aqueous [Zn(C2H3O2)3(H2O)3]⁻, octahedral, singlet, ligand bound by 3 carboxyl O; ligand, in any protonation state: acetate
functional: ωB97M-V/SMD//B3LYP-D4 with no outer waters
Wiberg bond order from Zn to the ligand's carboxyl O: 0.13
lowest Wiberg bond order from Zn to water: 0.09
highest Wiberg bond order from Zn to water: 0.10